Computed values

Q: What does DD-PBE0 on HSE06 geometries give for Al at the B position adjacent to Be at the B position in hexagonal boron nitride (at the measured lattice, charge 0, spin 1/2, about C1 symmetry, nucleus: Be with 3 N at 1.54 to 1.59 Å, part of the defect, 1.59 Å from the atom with the most spin)?
A: The isotropic ⁹Be hyperfine coupling a is 5.08 MHz, the axial ⁹Be hyperfine coupling b (A∥ = a + 2b) is -1.72 MHz, the quadrupole coupling eQVzz/h of ⁹Be is 2.32 MHz and the net spin on the atom (in its Voronoi cell) is 0.006 electrons.

Q: What does DFT (r2SCAN) give for F migration by the interstitial mechanism in TiTaN2 (space group I41/amd) (at the highest saddle for diffusion within the (001) plane, F next to 1 Ti and 1 Ta and 2 N, host N displaced off the lattice sites) (remark: the real crystal is probably full of vacancies, unlike this ideal one; rough, from a coarse k-mesh)?
A: The relaxation volume is 14.8 Å³.

Q: What does RPBE on rescaled r2SCAN geometries give for P in an interstitial position in purple gold (AuAl2) (space group Fm-3m) (P on the Au site with the host atom pushed off it, p(PH3) = p(H2) = 1 bar, assuming no compound formation) (remark: not checked against measurements; the lowest interstitial has a host atom off its site, which may take a high barrier to reach; in the undisturbed crystal it would dissolve less, bind to vacancies more strongly and perhaps move faster)?
A: The log10 of the solubility in P atoms per host atom (100 °C) is -24.3, the log10 of the solubility in P atoms per host atom (400 °C) is -12.7 and the log10 of the solubility in P atoms per host atom (800 °C) is -7.2.

Task: estimate the HISS result for a single H substituting for one O in amorphous Sn–Zn oxide of composition Sn:Zn = 2:1 (remark: a learned potential made the glass; not checked against measurements).
Answer: standard deviation over sites of the lowest single-hop barrier (charge +1, H moves among the metals) 0.29 eV

Q: What does transition-state theory on rev-vdW-DF2//r2SCAN+rVV10 give for the reaction H2O(g) + C2H5* → OH* + C2H6(g) (exchange with a surface group; the molecule's H atom bonds to the surface group's C atom, and the rest of the molecule stays on the surface) at a surface Al atom on otherwise H-covered AlN(0001) (H on three top atoms in four, a neighbouring Al bears H, 1.00 nm² cell) (remark: not checked against measurements; the surface rearranged as it relaxed)?
A: The log10 of the rate constant of crossing the barrier in s⁻¹ (from the adsorbed state, 1100 °C) is 9.9, the log10 of the rate constant of crossing the barrier in s⁻¹ (from the adsorbed state, 1350 °C) is 10.4 and the log10 of the rate constant of crossing the barrier in s⁻¹ (from the adsorbed state, 1600 °C) is 10.8.

Q: What does PBEsol ΔSCF on r2SCAN+rVV10 geometries give for a surface Ge atom (bonded to 2 Si and Ge, and to Al of the adsorbate; 0.3 Å below the adsorbate-free surface's top heavy atom) beside intact adsorbed AlMe2Cl on Si0.5Ge0.5(100)-p(2×2) (clean, asymmetric-dimer model) (0.82 nm⁻² coverage) (remark: its lab check passed, but had no case like this; one random arrangement of the alloy; a 3p hole stands in for the 3d one; at best metastable, as a reacted form is lower)?
A: The core-level Ge 3d5/2 binding energy (from the vacuum level of the adsorbate-free surface, calibrated to one measured line) is 33.71 eV and the core-level Ge 3d5/2 binding-energy shift (relative to the substrate's own line) is -0.22 eV.

Q: What does G0W0@ωB97X-D3(BJ)//ωB97X-D3(BJ) give for gaseous CrO2Br (name: bromodioxochromium) (remark: not checked against measurements)?
A: The binding energy of occupied level 1 (counted from the highest, with levels of like energy grouped) is 11.2 eV, the binding energy of occupied level 2 (counted from the highest, with levels of like energy grouped) is 11.4 eV, the binding energy of occupied level 3 (counted from the highest, with levels of like energy grouped) is 11.7 eV, the binding energy of occupied level 4 (counted from the highest, with levels of like energy grouped) is 11.8 eV, the binding energy of occupied level 5 (counted from the highest, with levels of like energy grouped) is 12.5 eV and the binding energy of occupied level 6 (counted from the highest, with levels of like energy grouped) is 12.7 eV.

Q: What does PBEsol (partly with r2SCAN force constants) + T-matrix give for Si at the O position in sapphire (aluminium oxide) (relaxed off-site Si, interstitial–vacancy-like configuration, defect charge +4) (remark: not checked against measurements; the defect's scattering is probably a little low; a charged defect's resonance can depend on the cell's size)?
A: The lowest resonant phonon-scattering frequency (sharp or broad, from the scattering phase shifts) is 3.4 THz.

Q: What does rev-vdW-DF2 give for the reaction Ru(CO)4* → Ru(CO)3* + CO* on Ru/Si-terminated CsCl-type RuSi(110) precovered with 14.4 Si per nm² (cell cross-section 0.97 nm^2) (remark: this method missed its lab check on clean surfaces' barriers; the clean surface's value is doubtful)?
A: The energy of the transition state less that on the clean surface, both relative to the gas is 1.23 eV.

Task: estimate the rev-vdW-DF2 result for SiH2OCH3(ads) on HfSi(210) (Si-term., b < c < a).
Answer: O-Si bond length within the adsorbate 1.74 Å and longest Si-H bond length within the adsorbate 1.58 Å

Q: What does r2SCAN+rVV10 give for the short-circuited W(110)/Pca2_1-Hf0.5Zr0.5O2(001)/W(110) heterostructure (8 cation planes thick, ordered alloy, bcc W strained to fit the film, abrupt single-domain model, polarization counted from cubic fluorite, with Sc in place of all the outermost cations and 1/2 O removed for each outermost cation at its top interface) (remark: not checked against measurements)?
A: The difference between the polarities in the two interfaces' mean electron barrier (polarized up minus down) is -1.12 eV, the energy difference between the polarities (polarized up minus down) is -0.31 J/m² and the voltage on the top electrode that makes both polarities equally stable (to first order) is 0.32 V.

Task: estimate the DD-PBE0 on HSE06 geometries result for C on As's site next to Ga on As's site in zinc-blende GaAs (space group F-43m) (charge 0, spin 1/2, about Cs symmetry, nucleus: As with 4 Ga at 2.45 to 2.47 Å, 4.02 Å from the atom with the most spin, mean of 2 alike) (remark: probably depends on the cell's size; the sign means little, as η is near 1).
Answer: quadrupole coupling eQVzz/h of ⁷⁵As 16.6 MHz

Q: What does B3LYP-D4/C-PCM give for the fourth intermediate in the aqueous cleavage of the Si-O bond of SiF3-OAl(OH)3⁻ (a cluster model of a silicate of Al) by HF with H3O⁺ (3 further explicit waters, etchant at 1 mol/L, its parts already together, associative path; at this point: adduct)?
A: The Si-O distance (bond to the leaving group) is 1.839 Å.

Q: What does ωB97M-V with measured sublimation enthalpies and rev-vdW-DF2's formation energy of the solid give for the reaction Cu(hfac)(cod)(g) + 3/2 [Al(N(CH3)2)3]2(g) + 7/2 H2(g) → CuAl2(s) + Al(N(CH3)2)2(hfac)(g) + cod(g) + 7 HN(CH3)2(g) (cod: 1,5-cyclooctadiene, hfac: hexafluoroacetylacetonate) (remark: this method missed its lab check)?
A: The reaction enthalpy at 298 K is 3.16 eV.

Task: estimate the r2SCAN+rVV10 result for wurtzite AlN with Y on 33.3% of the cation sites ((0001) film at -2% biaxial strain, one quasi-random Al32Y16N48 cell, uniform polarization reversal through the layered hexagonal structure).
Answer: spontaneous polarization (half the charge switched along c) 117.5 μC/cm², mean travel of the anions relative to the cations 1.230 Å and effective charge of an anion over its travel -2.93 e

Task: estimate the LAK on r2SCAN geometries result for heavily Sn-doped α-Ga2O3 (R-3c), [Sn] = 6.5×10²⁰ cm⁻³ (1.56% of Ga sites) (neutral dopants on a regular lattice, r2SCAN cell of the dopant-free crystal, SOC off) (remark: the same calculation in HSE06 missed its lab check).
Answer: calculated change in the band gap (undoped host with as many electrons in jellium) -0.006 eV, optical effective mass (undoped host with as many electrons in jellium) 0.376 m_e and unscreened plasma energy (undoped host with as many electrons in jellium) 1.54 eV

Task: estimate the r2SCAN with a full core hole result for the O atom (of those within 4 Å) whose 1s level changes most at an O vacancy (charge +2) in a-InGaO (In:Ga = 2:1) (remark: such values missed their lab check; a learned potential made the glass; some sites aren't minima in HSE06; some sites include a lasting rearrangement of the glass).
Answer: scatter (1σ) of the centroid of the O K-edge absorption (over 35 sites) 0.27 eV, centroid of the O K-edge absorption (over 528 to 548 eV, with 1 eV broadening, calibrated to ZnO's measured peak, mean over the 11 sites where it's bonded to 2 In and 1 Ga) 538.48 eV, centroid of the O K-edge absorption (over 528 to 548 eV, with 1 eV broadening, calibrated to ZnO's measured peak, mean over the 7 sites where it's bonded to 2 In and 2 Ga) 538.69 eV, centroid of the O K-edge absorption (over 528 to 548 eV, with 1 eV broadening, calibrated to ZnO's measured peak, mean over the 5 sites where it's bonded to 3 In) 538.30 eV, centroid of the O K-edge absorption (over 528 to 548 eV, with 1 eV broadening, calibrated to ZnO's measured peak, mean over the 6 sites where it's bonded to 3 In and 1 Ga) 538.31 eV and centroid of the O K-edge absorption (over 528 to 548 eV, with 1 eV broadening, calibrated to ZnO's measured peak, mean over the 4 sites where it's bonded to 1 In and 2 Ga) 538.82 eV

Task: estimate the DFT (r2SCAN) result for a Ga atom (with a share of the trapped electrons; neighbours O at 1.87, 1.90 and 2.02 Å; nearest metal Zn at 2.52 Å; 3.63 Å from the defect) at interstitial H (charge -1; as a hydroxyl; nearest metals Ga at 2.4 Å, In at 2.8 Å, Zn at 2.9 Å, Zn at 3.0 Å and Ga at 3.6 Å) in amorphous 3:2:1 indium-gallium-zinc oxide (remark: such values missed their lab check; a learned potential made the glass; it may ionize in a larger cell; metals trap two of the electrons, and in HSE06 such forms are almost never as stable as charge +1; includes a lasting rearrangement of the glass).
Answer: quadrupole coupling C_Q of ⁷¹Ga 23.9 MHz and field-gradient asymmetry η 0.76

Q: What does LAK on r2SCAN geometries give for an O atom (bonded to 3 In and 1 Zn; 3.40 Å from the defect) at an O vacancy (charge +2; the missing O was bonded to 2 In and 2 Zn; nearest metals Zn at 1.8 Å, Zn at 2.0 Å, In at 2.4 Å, In at 2.4 Å and Ga at 3.1 Å) in amorphous 5:1:3 indium-gallium-zinc oxide (remark: such values missed their lab check; a learned potential made the glass; includes a lasting rearrangement of the glass)?
A: The quadrupole coupling C_Q of ¹⁷O is 2.84 MHz.

Task: estimate the HSE06 on r2SCAN geometries result for an In atom (bonded to 6 O at 2.13 to 2.35 Å) (the lower in coupling of 2 such) in a-InZnO (In:Zn = 2:1) (quenched sample no. 3, free of defects) (remark: such values missed their lab check, which had only other elements; a learned potential made the glass).
Answer: quadrupole coupling C_Q of ¹¹⁵In -190 MHz

Task: estimate the r2SCAN+rVV10 result for the reaction Cu* + PMe3(g) → Cu(PMe3)* at a top Cu atom (originally bonded to 3 Cl) on CuCl(110) (1.60 nm² cell) (remark: not checked against measurements; the whole slab distorted, so it may not be the real surface).
Answer: reaction energy of the ligand's uptake -1.67 eV

Task: estimate the DD-PBE0 on HSE06 geometries result for B at the Mg position adjacent to Ti at the Mg position in periclase (magnesia) (charge +2, spin 1/2, about C1 symmetry, nucleus: O with 1 Ti at 2.09 Å and 5 Mg at 2.11 to 2.12 Å, 2.09 Å from the atom with the most spin).
Answer: isotropic ¹⁷O hyperfine coupling a 0.65 MHz, axial ¹⁷O hyperfine coupling b (A∥ = a + 2b) -3.89 MHz, quadrupole coupling eQVzz/h of ¹⁷O 0.82 MHz and net spin on the atom (in its Voronoi cell) 0.026 electrons

Task: estimate the PBEsol on HSE06 geometries result for interstitial H (charge -1; 3.1 Å into the amorphous Al2O3 from the interface; nearest its centre are H at 0.0 Å, Al at 1.6 Å and O at 2.5 Å) in a stack of a-ZrO2/a-Al2O3 stack (remark: atoms' shifts narrowly missed their lab check; one small model of the interface; includes a wider rearrangement of the stack).
Answer: initial-state O 1s binding-energy shift caused by the defect (one atom 2.7 Å from the defect's centre) -0.04 eV, initial-state Al 2p binding-energy shift caused by the defect (one atom 2.7 Å from the defect's centre) 0.08 eV, initial-state Al 2p binding-energy shift caused by the defect (one atom 2.9 Å from the defect's centre) -0.17 eV, initial-state Al 2p binding-energy shift caused by the defect (mean over 2 atoms 3.0 Å from the defect's centre) -0.05 eV, initial-state O 1s binding-energy shift caused by the defect (one atom 3.0 Å from the defect's centre) -0.12 eV and initial-state O 1s binding-energy shift caused by the defect (one atom 3.1 Å from the defect's centre, the lower in value of 2 sorts there) -0.26 eV

Q: What does rev-vdW-DF2 with HSE06 band edges give for Sc on Al's site in GaAl3P4 (space group P-43m) (an ordered alloy, with the pure elements as reservoirs) (remark: not checked against measurements)?
A: The formation energy with Fermi level in mid gap is 0.01 eV and the most stable charge with Fermi level in mid gap is 0.00 e.